Relaxed structures from a DFT study of a Ga vacancy near the interface of pseudomorphic Al0.25Ga0.75N on GaN(0001)

They can include metastable forms and reference structures, such as a clean host or a free molecule. Learned potentials proposed many of the starting structures, and made any amorphous part.

A periodic cell (Al40Ga279N320, charge +4, net moment 1 μB), relaxed in HSE06:
639
Lattice="12.7344 11.0283 0 -12.7344 11.0283 0 0 0 25.7721" pbc="T T T"
N 0.009 1.849 0.691
N -4.765 4.592 0.71
N -1.571 4.588 0.689
N 1.597 4.595 0.679
N 4.779 4.592 0.711
N -6.359 7.348 0.667
N -3.174 7.349 0.713
N 0.008 7.35 0.67
N 3.188 7.354 0.721
N 6.372 7.352 0.673
N -11.136 10.108 0.717
N -7.956 10.105 0.718
N -4.767 10.104 0.714
N -1.588 10.105 0.713
N 1.598 10.106 0.712
N 4.778 10.107 0.712
N 7.967 10.109 0.713
N 11.148 10.11 0.715
N -9.545 12.869 0.663
N -6.362 12.866 0.719
N -3.179 12.864 0.669
N 0.005 12.866 0.71
N 3.189 12.865 0.665
N 6.375 12.867 0.711
N 9.559 12.867 0.667
N -4.773 15.622 0.717
N -1.586 15.621 0.712
N 1.595 15.621 0.709
N 4.786 15.62 0.709
N -3.178 18.384 0.713
N 0.005 18.38 0.668
N 3.189 18.381 0.711
Ga -3.173 3.669 1.341
Ga 3.189 3.669 1.346
Ga -4.776 6.434 1.347
Ga -1.582 6.43 1.345
Ga 1.593 6.433 1.348
Ga -6.361 9.18 1.346
Ga 6.374 9.186 1.347
Ga -11.132 11.949 1.342
Ga -7.957 11.946 1.348
Ga -4.762 11.947 1.347
Ga 7.969 11.95 1.346
Ga -1.591 11.951 1.344
Ga 1.601 11.954 1.343
Ga 4.775 11.953 1.343
Ga 11.146 11.951 1.342
Ga -3.177 14.697 1.345
Ga 3.189 14.698 1.34
Ga -4.772 17.464 1.348
Ga -1.582 17.462 1.343
Ga 1.591 17.461 1.342
Ga 4.785 17.461 1.342
Ga 0.005 20.208 1.349
Ga 0.011 3.676 1.356
Ga 4.792 6.434 1.352
Ga -9.545 9.184 1.361
Ga -3.179 9.189 1.36
Ga 0.005 9.189 1.35
Ga 3.189 9.197 1.364
Ga 9.556 9.189 1.359
Ga -6.359 14.701 1.361
Ga 0.005 14.704 1.354
Ga 6.373 14.703 1.355
N -3.175 3.675 3.291
N 0.006 3.677 3.298
N 3.183 3.675 3.293
N -4.773 6.433 3.295
N -1.585 6.43 3.292
N 1.593 6.43 3.293
N 4.779 6.433 3.298
N -9.549 9.19 3.305
N -6.365 9.187 3.296
N -3.18 9.188 3.304
N 0.003 9.185 3.297
N 3.186 9.189 3.306
N 6.37 9.189 3.296
N 9.555 9.192 3.304
N -7.961 11.949 3.297
N -4.772 11.947 3.297
N -1.591 11.947 3.294
N 1.596 11.947 3.293
N 4.777 11.948 3.293
N 7.967 11.95 3.296
N -11.139 11.951 3.292
N 11.148 11.952 3.292
N -6.367 14.705 3.305
N -3.182 14.701 3.296
N 0.002 14.704 3.3
N 3.187 14.702 3.291
N 6.373 14.705 3.301
N -4.775 17.463 3.297
N -1.588 17.462 3.294
N 1.592 17.462 3.293
N 4.78 17.462 3.293
N 0.003 20.217 3.298
Ga 0.004 1.838 3.94
Ga -4.77 4.594 3.935
Ga -1.588 4.594 3.94
Ga 1.596 4.595 3.944
Ga 4.777 4.594 3.94
Ga -3.18 7.35 3.937
Ga -6.366 7.351 3.938
Ga 0.002 7.351 3.942
Ga 3.186 7.351 3.939
Ga 6.371 7.353 3.941
Ga -11.141 10.11 3.937
Ga -7.956 10.109 3.937
Ga -4.774 10.109 3.937
Ga -1.589 10.111 3.936
Ga 1.593 10.112 3.937
Ga 4.78 10.111 3.937
Ga 7.962 10.11 3.936
Ga 11.147 10.111 3.937
Ga -9.55 12.866 3.942
Ga -6.365 12.864 3.937
Ga -3.181 12.866 3.939
Ga 0.002 12.866 3.933
Ga 3.186 12.867 3.936
Ga 6.37 12.866 3.934
Ga 9.556 12.867 3.939
Ga -4.772 15.624 3.937
Ga -1.59 15.623 3.934
Ga 1.595 15.623 3.932
Ga 4.777 15.623 3.932
Ga -3.18 18.379 3.936
Ga 0.002 18.379 3.938
Ga 3.185 18.378 3.935
N 0.001 1.841 5.895
N -4.772 4.594 5.889
N -1.589 4.594 5.895
N 1.59 4.595 5.898
N 4.772 4.594 5.894
N 0 7.35 5.896
N -6.367 7.353 5.889
N -3.181 7.351 5.891
N 3.181 7.35 5.893
N 6.366 7.352 5.892
N -11.143 10.113 5.892
N -7.959 10.111 5.89
N -4.776 10.11 5.89
N -1.592 10.11 5.888
N 1.591 10.11 5.889
N 4.775 10.109 5.889
N 7.958 10.11 5.889
N 11.143 10.113 5.892
N -9.553 12.869 5.897
N -6.369 12.866 5.89
N -3.185 12.867 5.891
N -0.001 12.866 5.886
N 3.183 12.866 5.887
N 6.368 12.866 5.887
N 9.554 12.868 5.894
N -4.777 15.624 5.89
N -1.593 15.624 5.888
N 1.592 15.624 5.886
N 4.776 15.624 5.886
N -3.184 18.381 5.89
N -0.001 18.381 5.89
N 3.183 18.381 5.888
Ga -3.183 3.677 6.529
Ga 0 3.676 6.535
Ga 3.182 3.677 6.534
Ga -4.777 6.434 6.521
Ga -1.593 6.432 6.53
Ga 1.592 6.432 6.533
Ga 4.775 6.433 6.526
Ga -9.551 9.19 6.524
Ga -6.368 9.191 6.524
Ga -3.184 9.192 6.522
Ga -0.001 9.193 6.523
Ga 3.183 9.192 6.524
Ga 6.367 9.191 6.525
Ga 9.55 9.19 6.524
Ga -11.144 11.948 6.532
Ga -7.958 11.947 6.526
Ga -4.776 11.948 6.525
Ga -1.592 11.949 6.523
Ga 1.591 11.95 6.522
Ga 4.774 11.948 6.522
Ga 7.957 11.947 6.522
Ga 11.144 11.948 6.53
Ga -6.367 14.704 6.526
Ga -3.184 14.706 6.524
Ga -0.001 14.705 6.521
Ga 3.182 14.705 6.52
Ga 6.366 14.704 6.52
Ga -4.775 17.461 6.525
Ga -1.593 17.461 6.523
Ga 1.591 17.461 6.522
Ga 4.774 17.461 6.521
Ga 0 20.218 6.523
N -3.183 3.679 8.491
N -0.003 3.677 8.504
N 3.176 3.679 8.496
N -4.78 6.435 8.478
N -1.596 6.43 8.492
N 1.589 6.43 8.495
N 4.772 6.434 8.483
N -9.554 9.192 8.483
N -6.372 9.193 8.48
N -3.188 9.193 8.481
N -0.004 9.193 8.479
N 3.18 9.191 8.482
N 6.364 9.19 8.481
N 9.547 9.19 8.483
N -7.962 11.949 8.483
N 1.588 11.949 8.477
N 4.772 11.948 8.477
N 7.955 11.947 8.479
N 11.144 11.95 8.493
N -11.149 11.95 8.495
N -4.781 11.95 8.482
N -1.596 11.95 8.478
N -6.372 14.705 8.486
N -3.189 14.707 8.48
N -0.004 14.706 8.479
N 3.18 14.706 8.476
N 6.364 14.705 8.479
N -4.78 17.461 8.482
N -1.596 17.462 8.479
N 1.589 17.462 8.478
N 4.772 17.462 8.477
N -0.003 20.218 8.48
Ga -0.003 1.839 9.13
Ga -4.783 4.599 9.106
Ga -1.595 4.596 9.126
Ga 1.587 4.596 9.13
Ga 4.775 4.599 9.114
Ga -6.374 7.355 9.106
Ga -3.193 7.356 9.106
Ga -0.004 7.36 9.106
Ga 3.185 7.355 9.112
Ga 6.365 7.353 9.112
Ga -11.147 10.105 9.111
Ga -7.962 10.111 9.113
Ga -4.782 10.114 9.11
Ga -1.596 10.115 9.108
Ga 1.588 10.115 9.108
Ga 4.774 10.113 9.11
Ga 7.954 10.109 9.11
Ga 11.14 10.104 9.109
Ga -9.551 12.865 9.112
Ga -6.371 12.867 9.117
Ga -3.188 12.869 9.109
Ga -0.004 12.868 9.11
Ga 3.179 12.869 9.106
Ga 6.362 12.866 9.108
Ga 9.543 12.864 9.106
Ga -4.778 15.624 9.115
Ga -1.597 15.624 9.111
Ga 1.588 15.624 9.109
Ga 4.768 15.625 9.107
Ga -3.187 18.377 9.112
Ga -0.004 18.377 9.108
Ga 3.179 18.378 9.109
N -0.005 1.844 11.119
N -4.785 4.601 11.068
N -1.594 4.594 11.114
N 1.58 4.595 11.12
N 4.768 4.599 11.078
N -6.376 7.356 11.065
N -3.196 7.357 11.068
N -0.007 7.363 11.067
N 3.184 7.354 11.076
N 6.36 7.351 11.072
N -11.151 10.107 11.075
N -7.964 10.114 11.077
N -4.787 10.117 11.072
N -1.598 10.117 11.069
N 1.585 10.116 11.069
N 4.774 10.114 11.071
N 7.95 10.109 11.072
N 11.138 10.105 11.072
N -9.553 12.866 11.075
N -6.377 12.868 11.081
N -3.192 12.87 11.067
N -0.007 12.867 11.069
N 3.178 12.869 11.063
N 6.361 12.865 11.069
N 9.54 12.863 11.067
N -4.783 15.625 11.078
N -1.602 15.625 11.072
N 1.587 15.625 11.069
N 4.765 15.626 11.068
N -3.191 18.375 11.073
N -0.007 18.379 11.066
N 3.177 18.377 11.07
Ga -3.211 3.668 11.686
Ga -0.008 3.678 11.727
Ga 3.194 3.668 11.697
Ga -4.79 6.44 11.696
Ga 4.775 6.435 11.708
Ga -1.602 6.458 11.684
Ga 1.586 6.459 11.689
Ga -9.553 9.184 11.689
Ga -6.373 9.19 11.701
Ga -3.193 9.202 11.685
Ga -0.007 9.206 11.696
Ga 3.18 9.202 11.686
Ga 6.359 9.188 11.703
Ga 9.54 9.183 11.689
Ga -11.13 11.936 11.697
Ga -7.962 11.947 11.711
Ga 7.946 11.944 11.699
Ga 11.119 11.935 11.69
Ga -4.779 11.954 11.703
Ga -1.601 11.957 11.7
Ga 1.587 11.956 11.7
Ga 4.765 11.952 11.699
Ga -6.372 14.707 11.702
Ga -3.191 14.705 11.705
Ga -0.007 14.707 11.69
Ga 3.174 14.704 11.699
Ga 6.353 14.705 11.685
Ga -4.784 17.461 11.707
Ga -1.597 17.46 11.702
Ga 1.583 17.46 11.7
Ga 4.769 17.462 11.699
Ga -0.006 20.209 11.7
N -9.552 9.183 13.645
N -3.196 9.207 13.641
N 3.178 9.206 13.642
N 9.536 9.182 13.644
N -0.011 14.708 13.643
N 6.35 14.703 13.64
N -3.219 3.635 13.659
N 3.192 3.637 13.675
N 4.796 6.444 13.684
N -4.816 6.455 13.667
N -1.581 6.482 13.655
N 1.558 6.484 13.664
N -6.375 9.16 13.669
N -0.01 9.173 13.663
N 6.356 9.153 13.671
N -11.099 11.948 13.675
N 11.087 11.945 13.663
N -8 11.969 13.687
N -4.758 11.973 13.671
N -1.633 11.975 13.667
N 1.613 11.972 13.666
N 4.737 11.969 13.666
N 7.976 11.961 13.667
N -6.383 14.709 13.664
N -3.197 14.675 13.672
N 3.172 14.672 13.665
N -4.818 17.476 13.675
N -1.572 17.478 13.668
N 1.554 17.478 13.666
N 4.799 17.477 13.665
N -0.008 20.18 13.671
N -0.011 3.679 13.839
Ga -0.009 1.734 14.217
Ga -1.696 4.653 14.208
Ga 1.667 4.655 14.213
Al -0.016 7.381 14.245
Ga -4.815 4.602 14.269
Ga 4.777 4.595 14.305
Al -6.382 7.357 14.26
Ga -3.213 7.383 14.268
Ga 3.195 7.384 14.269
Al 6.362 7.353 14.27
Ga -11.14 10.078 14.274
Ga -7.967 10.105 14.277
Ga -4.788 10.121 14.274
Ga -1.605 10.126 14.271
Ga 1.586 10.124 14.273
Ga 4.77 10.119 14.275
Ga 7.948 10.103 14.274
Ga 11.123 10.079 14.273
Al -9.551 12.867 14.282
Ga -6.372 12.871 14.285
Al -3.194 12.873 14.265
Ga -0.009 12.875 14.275
Al 3.174 12.871 14.261
Ga 6.354 12.868 14.272
Al 9.528 12.858 14.256
Ga -4.785 15.623 14.287
Ga -1.6 15.622 14.278
Ga 1.579 15.621 14.275
Ga 4.759 15.623 14.273
Ga -3.194 18.372 14.277
Al -0.008 18.37 14.262
Ga 3.177 18.372 14.274
Al -0.022 3.681 16.113
N -0.023 7.37 16.147
N -0.007 1.846 16.232
N -4.818 4.581 16.236
N -1.605 4.603 16.22
N 1.556 4.614 16.234
N 6.351 7.347 16.174
N -6.378 7.356 16.162
N -3.199 7.4 16.236
N 3.18 7.4 16.234
N -11.119 10.083 16.243
N -8.001 10.097 16.243
N -4.759 10.101 16.238
N -1.635 10.104 16.235
N 1.613 10.098 16.239
N 4.741 10.098 16.238
N 7.981 10.09 16.239
N 11.103 10.085 16.241
N -9.574 12.89 16.209
N -3.199 12.872 16.165
N -0.009 12.906 16.237
N 3.177 12.869 16.162
N 6.364 12.902 16.235
N 9.545 12.867 16.162
N -1.577 15.604 16.24
N 1.551 15.605 16.237
N 4.796 15.605 16.235
N -3.196 18.409 16.24
N -0.009 18.374 16.163
N 3.177 18.41 16.236
N 4.746 4.566 16.304
N -6.384 12.907 16.251
N -4.836 15.603 16.253
Ga -3.211 3.664 16.804
Ga -4.799 6.444 16.824
Ga 4.77 6.446 16.842
Ga -1.602 6.465 16.798
Ga 1.568 6.474 16.78
Al -9.55 9.175 16.828
Ga -6.373 9.185 16.832
Al -3.197 9.21 16.822
Ga -0.014 9.212 16.825
Al 3.178 9.21 16.826
Ga 6.357 9.184 16.835
Al 9.535 9.178 16.826
Ga -11.139 11.927 16.819
Ga -7.965 11.948 16.837
Ga 7.948 11.944 16.832
Ga 11.115 11.937 16.809
Ga -4.776 11.959 16.838
Ga -1.609 11.968 16.832
Ga 1.59 11.964 16.834
Ga 4.76 11.959 16.832
Ga -3.199 14.7 16.838
Al -0.011 14.707 16.833
Ga 3.172 14.698 16.834
Al 6.349 14.702 16.823
Ga -4.793 17.462 16.841
Ga -1.596 17.458 16.837
Ga 1.578 17.458 16.836
Ga 4.773 17.46 16.833
Ga -0.01 20.193 16.829
Ga 3.109 3.681 16.872
Al -6.392 14.702 16.853
N 1.554 6.734 18.712
N -9.536 9.169 18.726
N -3.192 9.214 18.722
N 3.187 9.217 18.729
N 9.533 9.177 18.724
N -0.009 14.708 18.728
N 6.357 14.698 18.721
N -3.185 3.632 18.78
N -4.807 6.451 18.793
N -1.568 6.477 18.778
N 4.796 6.451 18.816
N -6.364 9.15 18.795
N -0.019 9.186 18.794
N 6.362 9.154 18.799
N -11.098 11.921 18.794
N -7.993 11.964 18.801
N -4.754 11.976 18.802
N -1.634 11.985 18.795
N 1.62 11.975 18.797
N 4.744 11.976 18.794
N 7.998 11.968 18.796
N 11.105 11.959 18.783
N -6.42 14.704 18.753
N -3.204 14.671 18.799
N 3.178 14.668 18.795
N -4.822 17.475 18.803
N -1.569 17.476 18.798
N 1.557 17.476 18.797
N 4.812 17.471 18.795
N -0.008 20.168 18.797
N 3.01 3.665 19.007
Ga -4.848 4.6 19.401
Al -6.378 7.351 19.401
Ga -3.238 7.422 19.401
Al -0.053 7.419 19.407
Ga 3.233 7.412 19.406
Al 6.377 7.362 19.41
Ga -11.117 10.005 19.411
Ga 11.107 10.032 19.406
Ga -7.955 10.079 19.408
Ga -4.783 10.122 19.406
Ga -1.617 10.144 19.397
Ga 1.595 10.13 19.398
Ga 4.782 10.13 19.4
Ga 7.958 10.103 19.404
Ga -6.365 12.871 19.422
Al -3.192 12.877 19.404
Ga -0.004 12.885 19.402
Al 3.181 12.873 19.4
Ga 6.364 12.872 19.402
Al 9.54 12.855 19.41
Ga -4.789 15.62 19.41
Ga -1.594 15.615 19.404
Ga 1.578 15.615 19.403
Ga 4.766 15.615 19.403
Ga -3.192 18.369 19.406
Al -0.006 18.354 19.403
Ga 3.187 18.359 19.405
Ga 0.009 1.459 19.508
Ga 4.811 4.637 19.477
Ga -1.902 4.787 19.491
Al -9.539 12.745 19.459
N 1.791 3.946 19.62
N 1.725 4.118 20.87
N -1.534 4.579 21.322
N -6.356 7.339 21.288
N -0.008 7.36 21.286
N 6.371 7.356 21.298
N -9.513 12.784 21.317
N -3.184 12.868 21.293
N 3.19 12.867 21.29
N 9.562 12.86 21.29
N 0.002 18.371 21.291
N 0 1.811 21.352
N -4.79 4.572 21.352
N 4.859 4.588 21.399
N -3.17 7.384 21.354
N 3.22 7.414 21.36
N -11.104 10.065 21.36
N -7.978 10.06 21.361
N -4.74 10.085 21.361
N -1.634 10.101 21.355
N 1.63 10.091 21.361
N 4.766 10.108 21.357
N 8 10.09 21.36
N 11.112 10.075 21.356
N -6.359 12.896 21.374
N 0.002 12.903 21.36
N 6.38 12.908 21.357
N -4.795 15.605 21.365
N -1.555 15.601 21.36
N 1.564 15.6 21.36
N 4.817 15.599 21.358
N -3.182 18.412 21.361
N 3.19 18.403 21.36
Al -0.034 3.602 21.88
Ga -3.21 3.636 21.993
Ga 3.351 3.565 21.976
Ga -4.783 6.435 21.977
Ga 4.821 6.45 22.012
Ga -1.586 6.464 22.006
Al -9.536 9.161 21.981
Ga -6.352 9.16 21.978
Al -3.185 9.197 21.978
Ga 6.38 9.188 21.979
Al 9.547 9.174 21.978
Ga -0.019 9.259 21.981
Al 3.219 9.256 21.978
Ga -11.095 11.89 22.017
Ga -7.911 11.891 22
Ga -4.751 11.944 21.981
Ga 7.958 11.942 21.976
Ga 11.095 11.905 22.004
Ga -1.6 11.971 21.976
Ga 1.604 11.971 21.973
Ga 4.776 11.97 21.974
Al -6.314 14.691 21.997
Ga -3.17 14.696 21.977
Al 0.005 14.705 21.972
Ga 3.186 14.697 21.971
Al 6.367 14.702 21.974
Ga -4.772 17.463 21.98
Ga -1.582 17.456 21.974
Ga 1.587 17.454 21.974
Ga 4.788 17.455 21.974
Ga 0 20.182 21.982
Ga 1.601 6.808 22.072
N 0.041 3.685 23.754
N -3.161 3.635 23.919
N 3.192 3.632 23.887
N -4.798 6.448 23.922
N -1.547 6.448 23.925
N 1.568 6.459 23.913
N 4.819 6.455 23.942
N -6.358 9.143 23.927
N 0.007 9.148 23.92
N -9.544 9.185 23.866
N -3.175 9.183 23.862
N 3.191 9.19 23.86
N 6.375 9.152 23.927
N 9.558 9.191 23.864
N -11.098 11.957 23.935
N -7.979 11.956 23.937
N -4.732 11.961 23.929
N -1.62 11.964 23.925
N 1.633 11.966 23.923
N 4.75 11.97 23.924
N 8.004 11.968 23.922
N 11.119 11.967 23.929
N -6.356 14.698 23.876
N -3.178 14.662 23.927
N 0.006 14.702 23.861
N 3.192 14.664 23.922
N 6.382 14.704 23.86
N -4.804 17.48 23.928
N -1.553 17.479 23.925
N 1.563 17.479 23.924
N 4.818 17.477 23.923
N 0.005 20.176 23.927
Ga 0.014 1.84 24.524
Ga -4.775 4.593 24.543
Ga -1.565 4.586 24.522
Ga 1.605 4.581 24.516
Ga 4.804 4.592 24.548
Al -6.363 7.346 24.547
Ga -3.189 7.36 24.547
Ga -7.955 10.091 24.549
Ga -4.766 10.103 24.542
Ga -1.598 10.113 24.544
Ga 1.604 10.117 24.543
Ga 4.786 10.117 24.543
Ga 7.973 10.107 24.542
Ga 11.145 10.094 24.549
Al -3.176 12.866 24.549
Ga 0.006 12.874 24.537
Al 3.19 12.869 24.544
Ga 6.375 12.873 24.539
Ga -4.764 15.621 24.547
Ga -1.579 15.618 24.538
Ga 1.593 15.618 24.535
Ga 4.786 15.618 24.536
Ga -3.174 18.382 24.54
Al 0.005 18.371 24.547
Ga 3.189 18.375 24.538
Al -0.013 7.366 24.569
Ga 3.224 7.377 24.57
Al 6.388 7.358 24.557
Ga -11.131 10.084 24.552
Al -9.535 12.85 24.552
Ga -6.351 12.863 24.551
Al 9.555 12.861 24.554
